Simulation summary

B- and P-doped silica glass with B:P:Si = 3:2:14 (simulated as Si₂₈B₆P₄O₇₅), reaction P-O + H2S → P-SH + H-O of one molecule with one P-O bond, in the product formed at one bond taken as typical, 1.57 Å long, attacked P 4-fold coordinated by O, leaving O attached to 1 P and 1 Si at 123° from the bond | r²SCAN+rVV10 (remark: the glass is a bond-switching model) | r(P_attacked–O_leaving) 2.64 Å | r(P_attacked–S_molecule) 2.07 Å | r(S_mol···H_transferred) 2.88 Å | separation between the departing oxygen and the hydrogen being transferred 0.97 Å